With DFT-PBEsol, we obtain for zinc-blende gallium arsenide an a of 5.661 Å, a mass per unit volume of 5.295 g/cm³, an average nearest-neighbor distance of 2.451 Å and an average bond length from As to its 4 closest atoms of 2.451 Å. When it is measured, a = 5.652 Å (zinc blende) and the density is 5.32 g/cm³ (cubic, 298 K).
With DFT-PBE, we obtain for Li2Fe2PAs (Cmm2) (under +1% of biaxial strain in the (110) plane) an electronic density of states near the Fermi level (within about 0.4 eV) of 0.539 states/eV per atom.
With DFT-PBE, we obtain for a neutral vacancy on the Ta sublattice in a sheet of TaSe2 (tantalum diselenide) (calculated in a cell of 36 atoms) a workfunction of 4.85 eV.
Calculations on the (100) facet of SnO2 (tin dioxide) (No. 137) (t_film = 14.4 Å) with hybrid DFT (HSE06) yield a calculated direct band gap of 1.822 eV. Experiment gives SnO2 (P42/mnm) a band gap of 3.7 eV (n-type).
Calculations on the (100) facet of PtCu2 (No. 139) (t_film = 5.5 Å) with DFT-PBEsol yield an average nearest-neighbor distance of 2.501 Å, a separation of the film's two opposite outermost atomic planes of 4.053 Å and a minimum nearest-neighbour distance of 2.450 Å.
Calculations on the (100) facet of SnSiO4 (No. 113) (t_film = 6.7 Å) with rigid-ion Morse (force field) yield an E_surf of 1.56 J m⁻².
With DFT (LDA), we obtain for a freestanding sheet of PdPtSTe (No. 160) (4-layer slab) a calculated band-gap energy of 0.00 eV.
With MACE-MPA-0 (machine-learned potential), we obtain for Zr3WCo2Si3 (Amm2) a formation energy per atom of -0.73 eV/atom.